DFT results

Hf3TiO8 [Immm], +3% uniaxial strain along [100], other dimensions held; PBEsol; computed band gap: 2.42 eV
tetragonal Na₂CdPbO₄ [I4̄m2], under 3 GPa pressure; MACE-MPA-0 (machine-learned potential); volume: 13.0 Å³/atom
orthorhombic ordered Si₀.₅Ge₀.₅ [Imm2]; PET-OMat-S (machine-learned potential); energy of formation: 0.02 eV/atom
monoclinic Nb₄CN₃ [Cm]; PBEsol (remark: doubtful: it includes the strain energy of another functional's geometry); energy relative to the Cmm2 order: -1.001 meV/atom
SnCdSe₂, atomically thin sheet; HSE06@PBE (remark: doubtful); electron affinity: 3.79 eV
tetragonal TaMoRu₃Co₃ [P4mm]; LDA; density of states within about 0.2 eV of the Fermi level: 0.906 states/eV per atom
trigonal ordered Mg₀.₅Zn₀.₅O [P3m1], +3% uniaxial strain parallel to [0001]; vdW-DF-C09; volume: 12.1 Å³/atom
orthorhombic ZrTeS₅ [Amm2]; PBE; computed band gap: 0.00 eV
tetragonal Tl₂CsScF₆ [I4/m]; PBEsol; volume: 19.8 Å³/atom
AsI₃, atomically thin sheet, biaxial strain ε∥ = +0.5%; PBEsol; electron affinity: 3.93 eV
trigonal ZrSiGe₂ [P3m1]; PET-OMat-S (machine-learned potential); volume: 20.9 Å³/atom
cubic Mn₃ZnC [Pm3̄m], ferromagnetically ordered; PBEsol; lattice constant a: 3.804 Å; density: 7.307 g/cm³; mean distance to the nearest neighbour: 2.059 Å; vs experimental value: Mn3ZnC (cubic antiperovskite, Pm-3m): a = 3.925 Å
tetragonal RhCo₃Ni₄Al₈ [P4/mmm], +2.4% uniaxial strain parallel to [001]; r2SCAN; volume: 11.8 Å³/atom
orthorhombic In₃Ga₂AlAs₆ [C222]; r2SCAN; shear modulus (Hill average): 36.08 GPa; Young's modulus (Hill average): 91.30 GPa; Poisson's ratio (Hill average): 0.265; Vickers hardness (empirical estimate): 5.448 GPa; longitudinal speed of sound in a polycrystal: 4.655 km/s
Li4YVO6 [C2]; PBEsol; mean distance from the V site to its 6 nearest neighbours: 1.897 Å
cubic CTiO₄ [F4̄3m]; PBE; energy of formation: -1.95 eV/atom
Ni6In2BiSb [Pmm2]; r2SCAN; lattice constant a: 4.197 Å; lattice constant b: 5.162 Å; lattice constant c: 7.300 Å; density: 9.579 g/cm³; mean distance to the nearest neighbour: 2.502 Å; shortest distance from Sb to its first shell of neighbours: 2.380 Å
tetragonal HgZn₂SeTe₂ [I4̄m2]; PBEsol+D3(BJ); elastic constant C13: 46.29 GPa; elastic constant C33: 65.14 GPa; elastic constant C44: 22.10 GPa; Poisson's ratio (Hill average): 0.359; longitudinal speed of sound in a polycrystal: 3.378 km/s; transverse speed of sound in a polycrystal: 1.586 km/s
Na6MnO4 [P63mc]; PBE+U; energy of formation: -1.56 eV/atom
awaruite (Ni₃Fe), under 2.5 GPa pressure; MACE-MPA-0 (machine-learned potential); lowest optical phonon at the zone centre (negative if imaginary): 200.0 cm⁻¹
tetragonal Sr₃VMoO₇ [I4mm]; PBE; density: 5.456 g/cm³; mean distance to the nearest neighbour: 2.119 Å; lattice constant a: 3.928 Å; lattice constant c: 20.58 Å; mean distance from the V site to its 6 nearest neighbours: 1.968 Å
orthorhombic AgAlTe₂ [Amm2]; SevenNet-0 (machine-learned potential) (remark: doubtful: it includes the strain energy of another functional's geometry); energy of formation: -0.15 eV/atom
tetragonal Li₂TaAsO₆ [P4/m]; PBE (remark: without LO-TO splitting); top optical phonon: 852 cm-1
monoclinic Co₆Pd [C2/m], (100) biaxial strain, ε = -3%; PBEsol; net moment: 1.44 μB/atom
orthorhombic LiSr₂Ge₃ [Pnnm], -1% uniaxial strain parallel to [010]; MACE-MPA-0 (machine-learned potential); energy relative to the unstrained cell: 0.529 meV/atom; uniaxial stress, positive in tension: -0.664 GPa
trigonal TaCo₄Al [P3̄m1], NM calculation; r2SCAN; density of states within about 0.4 eV of the Fermi level: 1.259 states/eV per atom
ordered PtSe₀.₂₅S₁.₇₅, atomically thin sheet, biaxial strain ε∥ = +2%; r2SCAN (remark: doubtful); electron affinity: 4.80 eV
δ-TaN; WC; density of states within about 0.2 eV of the Fermi level: 0.426 states/eV per atom
monoclinic WVO₄ [P2₁/c], (010) biaxial strain, ε = -0.8%; PET-OMat-S (machine-learned potential); energy relative to the unstrained cell: 1.241 meV/atom; mean in-plane stress, positive in tension: -2.134 GPa
monoclinic CsMn₃As₅O₁₉ [Cm]; r2SCAN; net moment: 0.32 μB/atom
tetragonal NaGaSe₂ [I4̄2d]; PBEsol; energy of formation: -0.82 eV/atom
Sc2TaNbRu4Si4 [Pm]; PBE; shortest distance from Ta to its first shell of neighbours: 2.745 Å; longest distance from Ta to its first shell of neighbours: 3.535 Å